compound  symmetry  theory  enthalpy of formation [eV per atom]  expt.
SmAu2Al2  P4/nmm  r²SCAN  -0.82  -
Mn3SnBr8  R-3m  r2SCAN+U+rVV10  -1.12  -
Sc6Mg2CS  Fm-3m  r²SCAN  -0.64  -
La2ScAu3Al4  P-4m2  r²SCAN  -0.73  -
LaCu2AlGe  P4/nmm  r²SCAN  -0.56  -
CuNiPt2O6  Cmmm  r2SCAN+U  -0.80  -
Ti2Ir3Zn2  C2/m  r²SCAN  -0.67  -
Ba3Sr3Mo2N8  P212121  r²SCAN  -1.13  -
VW3Cr4  P4/mmm  r²SCAN  0.10  -
HoICl2  C2/m  r2SCAN+rVV10  -2.32  -
Ca3Mg7Ag4  C2/m  r²SCAN  -0.20  -
CaMg4Si3  P4/mmm  r²SCAN  -0.28  -
AgPaSe3  C2/m  r2SCAN+rVV10  -1.06  -
MgIn2S4  Pnma  r²SCAN  -1.02  -
Y2Al2SnSi  Amm2  r²SCAN  -0.59  -
La2Ga2Al  P4/mbm  r²SCAN  -0.61  -
SrCu5In  I-4m2  r²SCAN  -0.03  -
BaLaMg2In2  P-3m1  r²SCAN  -0.48  -
CmFePO  P4/nmm  r²SCAN  -1.96  -
Sr2LaPt  P4/nmm  r²SCAN  -0.64  -
Cs2MnPo2S6  P63/mcm  r2SCAN+rVV10  -0.73  -
Cs2NiCrSe4  C2/c  r2SCAN+rVV10  -0.91  -
Rb2LaCu3F12  R-3m  r²SCAN  -2.69  -
H5As3O10  P-1  r2SCAN+rVV10  -1.20  (As2O5)3(H2O)5 (phase not stated): formation enthalpy -4248.4 kJ/mol (298 K)